gas-phase dissociative electron attachment e⁻ + SiH2F(NsBu2) → SiH2F⁻ + NsBu2 by PBE0-D3(BJ)//ωB97X-D3(BJ) (remark: not checked against measurements) => thermochemical threshold energy at 0 K 2.58 eV
gas-phase dissociative electron attachment e⁻ + ZnH(OSiMe3) → Zn(OSiMe3)⁻ + H by B2GP-PLYP-D3(BJ)//ωB97X-D3(BJ) (remark: not checked against measurements) => thermochemical threshold energy at 0 K 1.50 eV
the gas-phase dissociative electron attachment e⁻ + Rh(acac)2 → Rh(acac) + acac⁻, acac: acetylacetonato by r²SCAN-D4//ωB97X-D3(BJ) (remark: not checked against measurements; a ground state's spin is unsure) => thermochemical threshold energy at 0 K 1.53 eV
appearance of Br⁺ from gaseous FeBr(CO) under electron impact (co-products: Fe(CO) + 2 e⁻) by r²SCAN-D4//ωB97X-D3(BJ) (remark: not checked against measurements; a ground state's spin is unsure) => thermochemical threshold energy at 0 K 16.12 eV
the gas-phase dissociative electron attachment e⁻ + HfCl(NH3) → HfCl⁻ + NH3 by CCSD(T)//ωB97X-D3(BJ) (remark: not checked against measurements) => thermochemical threshold energy at 0 K 0.67 eV
the gas-phase dissociative ionization e⁻ + RhCl(PF3) → RhCl⁺ + PF3 + 2 e⁻ by PBE0-D3(BJ)//ωB97X-D3(BJ) (remark: not checked against measurements; a ground state's spin is unsure) => thermochemical threshold energy at 0 K 10.81 eV
the gas-phase dissociative ionization e⁻ + IrO2(OH)2 → IrO2(OH) + OH⁺ + 2 e⁻ by ωB97M-V//ωB97X-D3(BJ) (remark: not checked against measurements) => thermochemical threshold energy at 0 K 14.58 eV
gas-phase ion-pair formation e⁻ + HfCpCl → HfCl⁺ + Cp⁻ + e⁻ by r²SCAN-D4//ωB97X-D3(BJ) (remark: not checked against measurements; a ground state's spin is unsure) => thermochemical threshold energy at 0 K 9.86 eV
gas-phase dissociative electron attachment e⁻ + SiH(NHtBu) → Si(NHtBu)⁻ + H by ωB97M-V//ωB97X-D3(BJ) (remark: not checked against measurements; a ground state's spin is unsure) => thermochemical threshold energy at 0 K 3.28 eV
the gas-phase ion-pair formation e⁻ + SiH2(OiPr) → SiH2⁻ + OiPr⁺ (rearranged) + e⁻ by ωB97M-V//ωB97X-D3(BJ) (remark: not checked against measurements) => thermochemical threshold energy at 0 K 8.22 eV
gas-phase dissociative ionization e⁻ + InMe2I → InMeI⁺ + CH3 + 2 e⁻ by PBE0-D3(BJ)//ωB97X-D3(BJ) (remark: not checked against measurements) => thermochemical threshold energy at 0 K 9.18 eV
the gas-phase dissociative electron attachment e⁻ + Rh(CO)3 → Rh(CO)2⁻ + CO by PBE0-D3(BJ)//ωB97X-D3(BJ) (remark: not checked against measurements) => thermochemical threshold energy at 0 K -0.56 eV